MoCl<sub>3</sub>* on Mo(110) / r²SCAN+rVV10//rev-vdW-DF2 (remark: the same calculation in rev-vdW-DF2 missed its lab check on binding energies; some starts fell apart, so it may be short-lived) / harmonic free energy of adsorption at 10 Pa (200 °C) -3.43 eV / harmonic free energy of adsorption at 10 Pa (300 °C) -3.14 eV / harmonic free energy of adsorption at 10 Pa (400 °C) -2.86 eV